| formula | space group | system | method | free-carrier plasma frequency ω_p [eV] |
|---|---|---|---|---|
| Bi2Li3Pd2 | #115 | - | r2SCAN, from the optical spectrum | 5.98 |
| cubic NbO3Sr | - | - | r2SCAN, from the optical spectrum | 4.81 |
| Ga3Mg5 | #162 | - | r2SCAN, from the optical spectrum | 5.97 |
| TlPbTe2Cl2 | P4mm | - | r2SCAN+rVV10, from the optical spectrum | 5.32 |
| CTi3Zn | #221 | wavelength: 633, thickness: 10 | PBEsol, from the optical spectrum | 3.41 |
| MAX-phase InNZr2 | - | - | r2SCAN+rVV10, from the optical spectrum | 3.75 |
| Mg2TiNiH4 | P4/mmm | wavelength: 1064, thickness: 10 | PBEsol, from the optical spectrum | 3.46 |
| BaCd4Mg4 | #139 | wavelength: 800, thickness: 10 | PBEsol, from the optical spectrum | 5.48 |
| CGa2Ti2 | #194 | wavelength: 532, thickness: 10 | PBEsol, from the optical spectrum | 4.27 |
| KNb2O5 | I-4m2 | wavelength: 633, thickness: 10 | PBEsol, from the optical spectrum | 3.13 |
| LuPt2Sc | #225 | wavelength: 633, thickness: 10 | PBEsol, from the optical spectrum | 6.93 |
| AuNa4Pb | #69 | - | r2SCAN, from the optical spectrum | 3.42 |